Calculated properties

1. amorphous In-Ga oxide (In:Ga = 1:2), O atom (neighbours Ga at 1.82 Å (which has 4 O), In at 2.21 Å (7 O), In at 2.22 Å (5 O); 2.97 Å from the defect) at an O vacancy (charge 0; the missing O was bonded to 1 In and 2 Ga; nearest metals In at 1.7 Å, Ga at 1.8 Å, Ga at 2.8 Å, Ga at 3.1 Å and In at 3.3 Å), 1 eV broadening, energy scale calibrated to ZnO's measured peak: r2SCAN with a full core hole (remark: such values missed their lab check; a learned potential made the glass; includes a lasting rearrangement of the glass) E_peak (O K-edge XAS, peak 5 of 6) 543.5 eV, E_peak (O K-edge XAS, peak 6 of 6) 545.5 eV
2. amorphous In-Ga-Zn oxide (In:Ga:Zn = 1:4:1), O atom (neighbours Ga at 1.79 Å (which has 4 O), Ga at 1.95 Å (5 O), Zn at 1.97 Å (4 O)), defect-free, quenched sample 6, 1 eV broadening, energy scale calibrated to ZnO's measured peak: LAK with a full core hole on r2SCAN geometries (remark: such values missed their lab check; a learned potential made the glass) E_peak (O K-edge XAS, peak 5 of 5) 542.3 eV